Relaxed structures from a DFT study of interstitial O near the interface of monoclinic HfO2(001) on amorphous SiO2

They can include metastable forms and reference structures, such as a clean host or a free molecule. Learned potentials proposed many of the starting structures, and made any amorphous part.

A periodic cell (Hf50O179Si39), relaxed in HSE06:
268
Lattice="11.4649 0 0 0.1224 11.5557 0 0 0 26.6217" pbc="T T T"
O 0.516 4.085 0.04
O 10.485 1.839 0.086
O 2.867 8.648 0.067
O 7.935 8.861 0.103
O 3.442 11.324 0.084
O 1.192 6.721 0.234
O 6.116 4.16 0.294
O 2.759 2.299 0.5
O 9.627 5.29 0.539
O 0.579 9.297 0.494
O 7.448 0.276 0.606
O 5.461 7.026 0.732
Hf 5.68 11.423 0.662
Hf 3.553 6.792 0.917
Hf 9.986 9.025 0.963
Hf 0.766 2.241 1.209
Hf 7.721 4.506 1.228
Hf 9.111 0.81 1.395
Hf 4.697 3.203 1.385
Hf 2.39 10.103 1.535
Hf 0.113 5.587 1.586
O 3.592 4.923 1.747
Hf 6.81 8.011 1.667
O 1.176 0.321 1.763
O 8.289 2.707 1.796
O 5.829 9.745 1.865
O 10.614 7.362 1.994
O 5.451 1.461 2.353
O 7.726 6.181 2.45
O 10.109 10.705 2.384
O 0.89 3.781 2.534
O 3.266 8.361 2.547
O 10.803 1.757 2.724
O 8.602 8.683 2.706
O 6.28 4.036 2.811
O 1.641 6.274 2.84
O 3.83 10.972 2.775
O 3.523 2.869 3.214
O 10.314 5.133 3.233
O 8.131 0.58 3.271
O 1.23 9.749 3.253
O 5.87 7.599 3.474
Hf 0.201 0.013 3.638
Hf 7.129 2.31 3.673
Hf 2.603 4.636 3.69
Hf 9.48 6.985 3.697
Hf 4.817 9.366 3.73
Hf 3.953 1.067 4.017
Hf 10.841 3.366 4.148
Hf 1.751 7.945 4.119
Hf 8.648 10.319 4.084
Hf 6.298 5.707 4.162
O 1.918 0.809 4.397
O 6.635 10.056 4.436
O 8.837 3.06 4.493
O 4.303 5.408 4.469
O 11.207 7.584 4.554
O 5.845 1.339 5.021
O 10.528 10.575 5.031
O 1.289 3.66 5.092
O 8.199 5.954 5.101
O 3.627 8.273 5.144
O 11.138 1.488 5.322
O 4.361 10.744 5.332
O 6.587 3.802 5.37
O 2.054 6.098 5.412
O 8.934 8.408 5.351
O 3.579 2.069 5.886
O 10.482 4.399 5.948
O 1.347 8.995 5.904
O 8.264 11.316 5.911
O 5.94 6.612 6.034
Hf 1.577 1.764 6.27
Hf 8.464 4.083 6.33
Hf 10.835 8.65 6.322
Hf 6.264 10.988 6.277
Hf 3.914 6.382 6.365
Hf 9.886 0.447 6.696
Hf 5.3 2.777 6.702
Hf 3.089 9.68 6.728
Hf 0.756 5.089 6.776
Hf 7.682 7.376 6.77
O 2.121 11.471 7.025
O 8.948 2.261 7.111
O 4.352 4.56 7.132
O 6.684 9.143 7.072
O 11.296 6.881 7.213
O 6.191 1.076 7.642
O 10.862 10.306 7.631
O 1.635 3.38 7.702
O 8.553 5.684 7.748
O 3.984 7.985 7.753
O 0.088 1.318 7.93
O 4.768 10.549 7.913
O 7.004 3.653 7.978
O 2.436 5.941 8.031
O 9.337 8.224 8.002
O 8.82 0.12 8.503
O 4.262 2.459 8.521
O 1.996 9.33 8.491
O 11.142 4.739 8.604
O 6.653 7.067 8.666
Hf 7.894 1.902 8.884
Hf 5.653 8.838 8.92
Hf 1.076 11.143 8.857
Hf 3.308 4.234 8.963
Hf 10.215 6.544 9.038
Hf 4.685 0.627 9.27
Hf 9.367 9.861 9.335
Hf 0.143 2.923 9.359
Hf 7.077 5.236 9.419
Hf 2.481 7.584 9.437
O 2.691 0.291 9.65
O 7.372 9.605 9.673
O 9.617 2.481 9.844
O 5.075 4.912 9.86
O 0.511 7.142 9.895
O 6.568 0.883 10.238
O 11.249 10.162 10.188
O 2.003 3.211 10.297
O 8.942 5.421 10.369
O 4.415 7.765 10.379
O 0.449 1.023 10.526
O 7.321 3.326 10.519
O 5.119 10.264 10.489
O 2.819 5.63 10.628
O 9.668 7.97 10.681
O 4.304 1.658 11.055
O 2.107 8.868 11.086
O 8.96 10.982 11.115
O 11.232 3.901 11.234
Hf 2.306 1.239 11.513
O 6.692 6.141 11.496
Hf 9.197 3.662 11.564
Hf 4.689 5.951 11.623
Hf 7.039 10.514 11.561
Hf 0.11 8.302 11.669
Hf 10.62 0.01 11.816
Hf 6.11 2.242 11.786
Hf 3.85 9.492 11.885
Hf 1.54 4.619 12.018
Hf 8.395 7.088 12.313
O 7.457 8.788 12.28
O 3.016 11.167 12.327
O 4.99 3.884 12.516
O 1.445 6.91 12.547
O 11.004 9.874 12.695
O 9.625 1.685 12.771
O 2.526 2.919 12.84
O 7.19 0.712 12.851
O 7.607 3.106 13.027
O 9.29 5.023 13.032
O 3.984 7.732 12.99
O 0.701 0.706 13.118
O 10.472 7.121 13.082
O 5.445 10.536 13.066
O 3.252 5.418 13.276
O 4.758 1.613 13.597
Si 8.239 1.735 13.623
Si 3.973 3.119 13.557
O 0.42 4.813 13.612
Si 2.686 6.916 13.577
Si 10.549 5.649 13.854
Si 5.027 0.066 14.228
O 8.107 7.115 14.304
O 1.589 9.88 14.257
Si 0.851 11.357 14.447
O 2.252 7.451 15.044
O 10.814 11.123 15.043
O 3.852 3.492 15.082
O 3.943 11.046 15.097
O 8.199 1.7 15.244
O 6.15 0.257 15.358
O 10.337 5.504 15.442
Si 1.567 8.847 15.515
O 8.904 9.359 15.529
O 1.556 0.475 15.686
Si 8.228 7.873 15.697
O 11.477 8.703 15.928
Si 10.349 9.896 16
Si 6.901 1.387 16.214
Si 2.896 11.148 16.305
O 5.993 2.727 16.424
O 6.771 7.905 16.379
Si 4.597 3.562 16.503
O 2.403 9.632 16.672
O 4.761 5.14 16.777
O 9.151 7.218 16.88
Si 10.186 6 16.953
O 10.331 10.444 17.505
O 3.384 0.315 17.598
O 3.567 2.946 17.574
O 0.166 6.352 17.562
O 7.234 0.761 17.664
O 4.606 7.675 17.687
Si 6.116 8.294 17.789
O 6.363 9.877 17.912
O 9.407 4.994 18.022
Si 4.226 6.114 17.958
O 2.65 5.941 18.192
Si 3.104 1.675 18.439
O 10.175 3.895 18.533
Si 7.101 11.077 18.702
O 1.545 1.737 18.833
Si 1.196 6.266 18.795
Si 10.146 10.653 19.083
O 6.72 7.635 19.156
O 5.05 5.606 19.251
O 8.545 10.717 19.353
O 10.798 0.437 19.542
O 1.266 7.657 19.581
O 4.019 1.657 19.751
O 0.685 5.14 19.831
O 10.83 9.44 19.907
O 6.057 11.388 19.883
Si 0.52 1.402 20.047
Si 10.854 4.201 20.024
Si 6.206 6.392 20.052
O 7.451 5.439 20.381
Si 0.764 8.867 20.489
O 1.963 9.969 20.486
O 11.304 2.763 20.55
Si 4.907 0.732 20.72
O 9.86 4.843 21.112
O 1.354 0.807 21.304
O 5.491 6.801 21.463
O 5.888 1.691 21.555
Si 8.356 5.005 21.642
Si 2.368 11.05 21.636
O 3.959 11.4 21.587
O 5.246 4.179 21.983
O 0.533 8.423 22.035
O 7.767 3.587 22.219
Si 6.265 2.992 22.404
Si 5.037 5.688 22.546
O 8.294 6.193 22.761
O 3.536 5.813 23.065
O 1.876 10.418 23.061
Si 0.781 9.242 23.407
O 6.047 2.485 23.932
O 5.974 5.83 23.858
O 10.847 9.828 23.941
Si 7.359 6.603 24.033
O 10.13 0.695 24.313
O 1.668 4.733 24.343
O 7.08 8.165 24.275
O 11.25 2.976 24.402
Si 3.193 5.187 24.529
O 8.318 10.369 24.46
O 3.515 1.423 24.58
O 1.296 8.281 24.594
O 10.653 5.472 24.759
Si 9.837 10.75 24.779
Si 4.776 2.437 24.9
O 4.087 3.884 24.907
Si 0.309 4.36 25.055
Si 11.089 1.606 25.192
Si 7.281 9.427 25.284
O 8.097 6.026 25.364
O 1.118 1.06 25.663
O 3.449 6.23 25.677
O 5.962 10.236 25.688
Si 9.655 6.2 25.791
Si 2.749 1.09 25.973
O 10.123 7.704 26.009
Si 1.37 8.19 26.195
O 5.177 1.838 26.371
O 9.978 10.758 26.398

A periodic cell (Hf50O179Si39, charge -1, net moment 1 μB), relaxed in HSE06:
268
Lattice="11.4649 0 0 0.1224 11.5557 0 0 0 26.6217" pbc="T T T"
O 0.523 4.082 0.037
O 10.485 1.839 0.095
O 2.866 8.645 0.084
O 7.93 8.847 0.09
O 3.438 11.322 0.076
O 1.171 6.73 0.201
O 6.14 4.148 0.283
O 2.762 2.296 0.496
O 9.633 5.29 0.513
O 0.575 9.306 0.508
O 7.444 0.266 0.601
O 5.439 7.023 0.732
Hf 5.676 11.414 0.672
Hf 3.532 6.783 0.937
Hf 9.982 9.02 0.968
Hf 0.769 2.229 1.215
Hf 7.74 4.49 1.224
Hf 9.108 0.795 1.401
Hf 4.712 3.195 1.381
Hf 2.393 10.102 1.548
Hf 0.114 5.581 1.577
O 3.599 4.902 1.734
Hf 6.803 7.997 1.658
O 1.18 0.317 1.765
O 8.301 2.693 1.797
O 5.833 9.736 1.862
O 10.612 7.352 1.981
O 5.455 1.447 2.342
O 7.724 6.17 2.427
O 10.111 10.692 2.384
O 0.891 3.773 2.528
O 3.268 8.355 2.549
O 10.805 1.742 2.727
O 8.599 8.672 2.696
O 6.286 4.016 2.796
O 1.661 6.269 2.803
O 3.841 10.966 2.768
O 3.531 2.857 3.211
O 10.308 5.115 3.208
O 8.125 0.562 3.264
O 1.236 9.744 3.26
O 5.872 7.589 3.461
Hf 0.199 0.005 3.654
Hf 7.126 2.295 3.676
Hf 2.599 4.619 3.685
Hf 9.477 6.973 3.692
Hf 4.821 9.355 3.733
Hf 3.947 1.057 4.027
Hf 6.296 5.691 4.147
Hf 1.751 7.931 4.119
Hf 8.65 10.306 4.093
Hf 10.839 3.352 4.15
O 1.916 0.801 4.392
O 4.302 5.392 4.443
O 6.637 10.043 4.433
O 8.838 3.022 4.498
O 11.206 7.565 4.538
O 5.846 1.325 5.017
O 10.529 10.563 5.032
O 1.288 3.64 5.082
O 8.196 5.938 5.073
O 3.623 8.263 5.13
O 11.138 1.474 5.334
O 8.938 8.398 5.335
O 4.359 10.732 5.325
O 6.588 3.784 5.355
O 2.053 6.076 5.384
O 3.579 2.036 5.892
O 10.475 4.39 5.922
O 1.341 8.961 5.903
O 8.265 11.315 5.91
O 5.93 6.601 5.992
Hf 1.574 1.742 6.293
Hf 8.46 4.054 6.333
Hf 10.83 8.621 6.329
Hf 6.261 10.977 6.282
Hf 3.91 6.353 6.351
Hf 9.882 0.433 6.725
Hf 5.308 2.755 6.714
Hf 7.671 7.356 6.749
Hf 3.08 9.665 6.727
Hf 0.754 5.052 6.773
O 2.086 11.441 7.011
O 4.341 4.53 7.107
O 6.696 9.14 7.058
O 8.982 2.261 7.158
O 11.298 6.848 7.194
O 6.188 1.047 7.646
O 10.854 10.28 7.626
O 1.638 3.35 7.689
O 8.541 5.667 7.705
O 3.966 7.957 7.719
O 4.759 10.518 7.897
O 0.072 1.3 7.964
O 7.004 3.617 7.953
O 2.425 5.904 8.004
O 9.335 8.188 7.997
O 8.822 0.1 8.531
O 4.266 2.434 8.521
O 1.995 9.312 8.49
O 11.119 4.679 8.568
O 6.605 7.032 8.56
Hf 7.911 1.907 8.937
Hf 5.647 8.805 8.899
Hf 1.05 11.118 8.877
Hf 3.281 4.191 8.95
Hf 10.198 6.494 9.026
Hf 4.685 0.595 9.272
Hf 0.079 2.899 9.43
Hf 7.066 5.235 9.399
Hf 2.462 7.548 9.406
Hf 9.361 9.822 9.352
O 2.675 0.293 9.602
O 7.372 9.5 9.691
O 5.051 4.888 9.803
O 0.505 7.052 9.868
O 9.582 2.465 9.977
O 6.599 0.833 10.238
O 11.256 10.073 10.179
O 1.978 3.159 10.288
O 8.957 5.364 10.272
O 4.373 7.754 10.328
O 7.242 3.333 10.509
O 5.115 10.226 10.463
O 0.417 0.955 10.568
O 2.816 5.594 10.612
O 9.668 7.894 10.712
O 4.308 1.572 11.054
O 2.07 8.747 11.084
O 8.964 10.855 11.136
O 6.64 6.348 11.236
O 11.238 3.984 11.259
Hf 2.295 1.191 11.502
Hf 4.704 5.922 11.556
Hf 7.014 10.435 11.574
Hf 9.133 3.799 11.682
Hf 0.118 8.105 11.678
Hf 6.14 2.161 11.784
Hf 3.838 9.418 11.847
Hf 10.767 11.379 11.884
Hf 1.558 4.577 12.027
O 2.945 11.066 12.217
Hf 8.408 7.12 12.405
O 7.356 8.771 12.414
O 5.052 3.844 12.455
O 7.865 5.186 12.637
O 1.472 6.824 12.6
O 10.984 9.632 12.725
O 2.577 2.867 12.802
O 7.113 0.505 12.931
O 9.66 1.198 12.996
O 7.696 2.801 12.968
O 10.446 6.6 12.976
O 4.003 7.684 12.967
O 5.345 10.471 13.051
O 0.741 0.588 13.157
O 3.358 5.365 13.246
Si 4.019 3.118 13.509
O 9.736 4.146 13.545
O 4.812 1.607 13.58
Si 2.746 6.834 13.591
Si 8.256 1.463 13.672
O 0.759 4.724 13.803
Si 10.741 5.289 14.027
Si 5.029 0.045 14.192
O 1.621 9.816 14.289
O 8.329 7.118 14.42
Si 0.857 11.278 14.501
O 3.893 3.484 15.038
O 3.855 11.149 15.007
O 2.337 7.384 15.063
O 10.814 10.987 15.055
O 8.146 1.561 15.294
O 6.071 0.163 15.417
Si 1.66 8.781 15.541
O 10.622 5.424 15.64
O 1.488 0.381 15.796
Si 8.35 7.701 15.885
O 8.998 9.202 15.867
O 0.122 8.652 16.016
Si 10.45 9.823 16.118
Si 6.845 1.302 16.244
Si 2.921 11.116 16.298
O 5.962 2.661 16.451
Si 4.585 3.524 16.478
O 6.849 7.78 16.469
O 2.544 9.568 16.662
O 4.773 5.096 16.782
O 9.124 6.865 17.066
Si 10.38 5.864 17.156
O 3.505 2.924 17.513
O 3.454 0.279 17.574
O 10.496 10.486 17.578
O 7.184 0.727 17.717
O 0.235 6.625 17.703
O 4.633 7.644 17.68
Si 6.137 8.258 17.814
O 6.35 9.844 17.912
Si 4.257 6.087 17.951
O 2.688 5.949 18.214
O 10.146 4.693 18.303
Si 3.115 1.637 18.389
Si 7.08 11.027 18.732
O 1.554 1.625 18.776
Si 1.298 6.398 18.877
Si 10.161 10.625 19.133
O 6.709 7.655 19.22
O 5.071 5.586 19.252
O 8.546 10.65 19.338
O 10.755 0.412 19.664
O 4.062 1.676 19.682
O 1.493 7.764 19.695
Si 10.809 4.413 19.78
O 0.726 5.253 19.864
O 10.841 9.386 19.933
O 6.033 11.324 19.928
Si 0.46 1.478 19.963
O 11.157 2.877 20.083
Si 6.2 6.385 20.069
O 7.443 5.419 20.358
Si 0.822 8.953 20.526
O 1.885 10.184 20.504
Si 4.904 0.759 20.7
O 9.851 4.854 21.012
O 1.284 1.044 21.312
O 5.924 1.714 21.498
O 5.488 6.791 21.477
O 3.767 0 21.608
Si 8.374 5.005 21.606
Si 2.283 11.264 21.657
O 5.253 4.174 21.99
O 0.614 8.505 22.069
O 7.786 3.595 22.212
Si 6.284 2.991 22.389
Si 5.045 5.678 22.562
O 8.309 6.199 22.721
O 3.547 5.809 23.083
O 1.791 10.609 23.077
Si 0.788 9.35 23.43
O 6.049 2.453 23.904
O 6.001 5.825 23.856
O 10.813 9.844 23.942
Si 7.384 6.61 24.002
O 7.093 8.17 24.249
O 10.11 0.71 24.325
O 1.69 4.687 24.341
O 11.231 2.982 24.405
Si 3.204 5.173 24.542
O 8.294 10.389 24.466
O 3.512 1.427 24.576
O 1.335 8.395 24.604
O 10.69 5.492 24.747
Si 9.811 10.766 24.79
Si 4.787 2.425 24.891
O 4.122 3.883 24.903
Si 0.321 4.358 25.054
Si 11.081 1.613 25.2
O 8.129 6.035 25.324
Si 7.27 9.422 25.28
O 1.114 1.066 25.658
O 3.435 6.217 25.69
O 5.946 10.219 25.689
Si 9.677 6.212 25.773
Si 2.748 1.09 25.97
O 10.133 7.719 25.993
Si 1.369 8.213 26.199
O 5.186 1.829 26.36
O 9.967 10.761 26.404

A periodic cell (Hf50O179Si39, charge -2), relaxed in HSE06:
268
Lattice="11.4649 0 0 0.1224 11.5557 0 0 0 26.6217" pbc="T T T"
O 0.492 4.086 0.029
O 10.473 1.828 0.067
O 2.843 8.651 0.07
O 7.904 8.871 0.081
O 3.427 11.325 0.068
O 1.147 6.732 0.196
O 6.097 4.161 0.266
O 2.731 2.301 0.477
O 9.625 5.289 0.538
O 0.555 9.313 0.487
O 7.429 0.278 0.586
O 5.411 7.026 0.746
Hf 5.656 11.434 0.674
Hf 3.501 6.793 0.952
Hf 9.958 9.038 0.95
Hf 0.746 2.247 1.207
Hf 7.698 4.518 1.206
Hf 9.085 0.825 1.39
Hf 4.687 3.207 1.38
Hf 2.377 10.113 1.539
Hf 0.101 5.596 1.583
O 1.164 0.333 1.746
O 3.571 4.907 1.722
Hf 6.781 8.014 1.654
O 8.279 2.724 1.767
O 5.809 9.75 1.843
O 10.597 7.371 1.961
O 5.439 1.46 2.329
O 7.709 6.189 2.42
O 10.091 10.718 2.353
O 0.881 3.788 2.522
O 3.257 8.376 2.541
O 10.787 1.766 2.71
O 8.582 8.698 2.655
O 6.265 4.04 2.783
O 1.663 6.292 2.789
O 3.825 10.985 2.754
O 8.119 0.603 3.248
O 3.519 2.876 3.203
O 10.314 5.148 3.217
O 1.22 9.764 3.241
O 5.872 7.62 3.467
Hf 0.19 0.031 3.639
Hf 7.121 2.331 3.674
Hf 2.588 4.64 3.688
Hf 9.46 7.005 3.673
Hf 4.808 9.382 3.735
Hf 3.941 1.075 4.021
Hf 1.747 7.955 4.123
Hf 8.63 10.329 4.069
Hf 10.832 3.38 4.155
Hf 6.283 5.714 4.156
O 1.907 0.819 4.376
O 4.29 5.419 4.429
O 6.619 10.095 4.399
O 8.83 3.069 4.476
O 11.198 7.598 4.511
O 5.838 1.359 4.997
O 10.518 10.588 5.002
O 1.287 3.669 5.081
O 8.191 5.973 5.072
O 3.621 8.289 5.128
O 11.136 1.504 5.311
O 6.585 3.817 5.344
O 8.909 8.434 5.253
O 4.351 10.764 5.315
O 2.044 6.107 5.376
O 3.573 2.068 5.872
O 10.475 4.424 5.919
O 1.339 9.004 5.884
O 8.257 11.331 5.883
O 5.917 6.605 6
Hf 1.572 1.765 6.282
Hf 8.455 4.105 6.335
Hf 10.807 8.679 6.278
Hf 6.25 11.008 6.276
Hf 3.897 6.384 6.36
Hf 9.867 0.473 6.711
Hf 5.295 2.791 6.707
Hf 7.666 7.396 6.74
Hf 3.074 9.692 6.743
Hf 0.755 5.084 6.788
O 6.65 9.153 7.007
O 2.104 11.478 7.005
O 8.97 2.309 7.111
O 4.34 4.561 7.095
O 11.32 6.903 7.164
O 6.191 1.091 7.617
O 10.863 10.323 7.598
O 1.639 3.368 7.687
O 8.552 5.701 7.721
O 3.971 7.983 7.723
O 9.309 8.256 7.815
O 0.08 1.329 7.939
O 4.759 10.566 7.899
O 6.995 3.673 7.957
O 2.437 5.922 7.999
O 8.812 0.172 8.468
O 4.265 2.474 8.504
O 2.005 9.349 8.494
O 11.124 4.71 8.573
O 6.64 7.081 8.602
Hf 7.891 1.939 8.905
Hf 5.637 8.849 8.904
Hf 1.072 11.162 8.889
Hf 3.298 4.239 8.971
Hf 10.223 6.596 8.955
Hf 4.703 0.65 9.297
Hf 9.38 9.851 9.291
Hf 0.147 2.911 9.386
Hf 7.053 5.276 9.435
Hf 2.489 7.575 9.459
O 2.684 0.344 9.622
O 7.367 9.559 9.621
O 5.064 4.943 9.804
O 9.613 2.474 9.919
O 0.564 7.025 9.854
O 6.603 0.935 10.196
O 11.268 10.185 10.162
O 1.984 3.241 10.286
O 4.463 7.772 10.345
O 9.778 8.076 10.303
O 8.956 5.495 10.356
O 7.311 3.401 10.513
O 5.139 10.275 10.482
O 0.43 1.049 10.579
O 2.836 5.63 10.636
O 4.323 1.679 11.041
O 8.951 10.903 11.046
O 2.131 8.767 11.085
O 11.22 3.928 11.262
Hf 2.306 1.242 11.531
Hf 9.182 3.825 11.47
O 6.704 6.075 11.493
Hf 4.702 5.921 11.628
Hf 11.511 8.259 11.571
Hf 7.062 10.373 11.571
Hf 6.159 2.178 11.85
Hf 3.886 9.456 11.894
Hf 10.714 11.467 11.912
Hf 1.496 4.655 12.072
O 3.033 11.143 12.242
O 7.569 8.701 12.36
O 5.088 3.928 12.534
O 1.376 6.818 12.615
Hf 8.395 6.956 12.646
O 10.259 7.315 12.727
O 11.198 9.833 12.712
O 6.608 0.462 12.795
O 2.569 2.938 12.788
O 7.998 2.703 12.859
O 3.982 7.617 12.909
O 0.729 0.659 13.163
O 9.39 4.929 13.191
O 5.377 10.176 13.153
O 9.33 0.546 13.334
O 3.25 5.351 13.267
Si 4.003 3.171 13.534
O 4.828 1.726 13.585
Si 2.686 6.852 13.562
O 0.536 4.647 13.805
Si 5.35 0.071 14.002
Si 8.892 1.9 14.012
O 10.257 2.76 14.132
Si 10.51 4.354 14.258
O 1.747 9.802 14.264
Si 0.944 11.254 14.457
O 8.056 6.823 14.579
O 4.149 11.316 14.951
O 3.8 3.55 15.063
O 2.441 7.394 15.066
O 10.995 10.907 15.197
O 6.352 0.231 15.304
O 8.194 1.959 15.482
Si 1.866 8.828 15.561
O 1.673 0.406 15.667
O 9.274 8.889 15.684
O 10.302 4.711 15.82
Si 8.423 7.532 15.95
Si 10.595 9.675 16.145
Si 6.866 1.415 16.237
O 0.401 8.655 16.219
Si 3.153 11.216 16.161
O 5.853 2.68 16.463
Si 4.506 3.572 16.491
O 2.842 9.651 16.564
O 7.027 7.83 16.673
O 4.746 5.141 16.804
O 9.231 6.657 17.067
Si 10.332 5.498 17.206
O 3.529 0.394 17.52
O 0.323 6.145 17.502
O 3.429 3.031 17.567
O 10.318 10.268 17.613
O 7.148 0.824 17.729
O 4.696 7.678 17.712
Si 6.173 8.337 17.904
O 6.308 9.931 17.91
Si 4.309 6.129 18
Si 3.081 1.685 18.37
O 2.758 6.017 18.372
O 10.044 4.547 18.513
O 1.511 1.628 18.741
Si 7.024 11.126 18.723
Si 1.245 6.282 18.812
Si 10.062 10.627 19.139
O 5.191 5.629 19.26
O 6.699 7.797 19.356
O 8.463 10.741 19.381
O 10.708 0.439 19.506
O 1.136 7.735 19.492
O 3.961 1.718 19.718
Si 0.436 1.428 19.931
Si 10.808 4.345 19.941
O 0.716 5.204 19.903
O 5.968 11.393 19.913
Si 6.245 6.465 20.136
O 10.708 9.476 20.082
O 11.186 2.823 20.257
O 7.519 5.538 20.432
Si 0.695 8.892 20.495
O 1.86 10.033 20.462
Si 4.82 0.781 20.699
O 9.883 4.823 21.184
O 1.23 0.894 21.253
O 5.818 1.724 21.542
O 5.478 6.818 21.529
Si 2.249 11.137 21.597
O 3.84 11.486 21.565
Si 8.377 5.017 21.691
O 5.214 4.203 21.989
O 0.58 8.389 22.038
O 7.733 3.597 22.206
Si 6.228 3.008 22.396
Si 5.012 5.694 22.589
O 8.297 6.174 22.84
O 1.769 10.499 23.026
O 3.509 5.834 23.091
Si 0.746 9.264 23.388
O 6.021 2.498 23.924
O 5.955 5.808 23.898
O 10.778 9.8 23.883
Si 7.33 6.597 24.082
O 10.118 0.683 24.285
O 1.629 4.746 24.335
O 7.04 8.161 24.282
O 11.231 2.966 24.392
O 8.274 10.377 24.431
Si 3.153 5.195 24.548
O 3.495 1.424 24.566
O 1.29 8.344 24.59
O 10.604 5.456 24.75
Si 9.8 10.741 24.745
Si 4.749 2.443 24.894
O 4.049 3.885 24.891
Si 0.273 4.356 25.05
Si 11.075 1.589 25.177
Si 7.243 9.441 25.277
O 8.057 6.034 25.424
O 1.102 1.037 25.627
O 3.412 6.228 25.698
O 5.927 10.254 25.673
Si 9.636 6.205 25.8
Si 2.728 1.087 25.959
O 10.095 7.713 25.98
Si 1.347 8.211 26.191
O 5.154 1.844 26.358
O 9.956 10.747 26.356
